formula, symmetry, system, method, remark, surface energy σ [J/m^2]
La₂YNi(1 1 0) slab, P4mm, 7.4 Å slab, SOGGA, doubtful: it includes the strain energy of another functional's geometry, 0.95
IrAsTe(0 0 1) slab, P2₁3, 12.3 Å slab, PBEsol, -, 1.26
Y₂CuGa(1 1 0) slab, Fm3̄m, 12.3 Å slab, r²SCAN, -, 1.15
CaMgCu(1 0 0) slab, Pbcm, 17.1 Å slab, HSEsol, doubtful: it includes the strain energy of another functional's geometry, 0.69